Simulation summary

formula	symmetry	theory	result
CsLiO	Cmce	r2SCAN+rVV10	exfoliation energy 15.5 meV/Å²; exfoliation energy 54 meV/atom; layer ionisation energy 1.97 eV; layer electron affinity 0.67 eV
Al2Cl8Eu	P2/c	r2SCAN+rVV10	exfoliation energy 8.8 meV/Å²; exfoliation energy 36 meV/atom; exfoliation energy from a better stacking 9.1 meV/Å²; layer ionisation energy 4.40 eV
InSnTe3	C2/m	r2SCAN+rVV10	exfoliation energy 21.7 meV/Å²; exfoliation energy 63 meV/atom; layer states at Fermi level 0.23 per eV per atom; layer work function 5.11 eV; layer thickness between outermost nuclei 9.21 Å
S6Ta2V	C2/m	r2SCAN+rVV10	exfoliation energy 20.1 meV/Å²; exfoliation energy 67 meV/atom; exfoliation energy from a better stacking 21.9 meV/Å²; layer states at Fermi level 0.31 per eV per atom; layer work function 5.64 eV
Ir2La4Se	R-3m	r2SCAN+rVV10	exfoliation energy 50.2 meV/Å²; exfoliation energy 110 meV/atom; exfoliation energy from a better stacking 51.4 meV/Å²; layer states at Fermi level 0.51 per eV per atom; layer work function 2.62 eV
CoISe	Pmmn	r2SCAN+rVV10	exfoliation energy 18.4 meV/Å²; exfoliation energy 52 meV/atom; layer states at Fermi level 0.23 per eV per atom; layer band overlap 0.36 eV; layer work function 5.41 eV
ordered ScOI0.5Br0.5	C2/m	r2SCAN+rVV10	exfoliation energy 13.4 meV/Å²; exfoliation energy 30 meV/atom; layer ionisation energy 6.71 eV
PSSe3Y	P-1	r2SCAN+rVV10	exfoliation energy 14.4 meV/Å²; exfoliation energy 54 meV/atom; layer ionisation energy 6.48 eV; layer electron affinity 4.40 eV
GaPSSi	P3m1	r2SCAN+rVV10	exfoliation energy 15.2 meV/Å²; exfoliation energy 42 meV/atom; exfoliation energy from a better stacking 16.3 meV/Å²; layer step in vacuum level 0.29 eV
In2S5Zn2	P63mc	r2SCAN+rVV10	exfoliation energy 53.1 meV/Å²; exfoliation energy 76 meV/atom; exfoliation energy from a better stacking 55.5 meV/Å²; layer states at Fermi level 0.14 per eV per atom; layer band overlap 0.27 eV
NpP2O6F2	C2/m	r2SCAN+rVV10	exfoliation energy 18.1 meV/Å²; exfoliation energy 47 meV/atom; layer ionisation energy 6.77 eV
Ba2GaNi2	R-3m	r2SCAN+rVV10	exfoliation energy 42.0 meV/Å²; exfoliation energy 128 meV/atom; layer states at Fermi level 0.53 per eV per atom; layer work function 2.80 eV; layer net moment 0.37 μB per formula unit
Ca3Rh	Cmcm	r2SCAN+rVV10	exfoliation energy 58.3 meV/Å²; exfoliation energy 276 meV/atom; layer states at Fermi level 0.54 per eV per atom; layer work function 2.78 eV; layer thickness between outermost nuclei 4.07 Å
CrSTe	R-3m	r2SCAN+rVV10	exfoliation energy 22.2 meV/Å²; exfoliation energy 77 meV/atom; layer states at Fermi level 0.33 per eV per atom; layer step in vacuum level 1.07 eV; layer net moment 2.63 μB per formula unit
Bi2TeSe2	R-3m	r2SCAN+rVV10	exfoliation energy 18.7 meV/Å²; exfoliation energy 58 meV/atom; layer ionisation energy 6.17 eV
Ba2S	P4/nmm	r2SCAN+rVV10	exfoliation energy 42.3 meV/Å²; exfoliation energy 144 meV/atom; layer states at Fermi level 0.83 per eV per atom; layer work function 2.26 eV; layer thickness between outermost nuclei 9.34 Å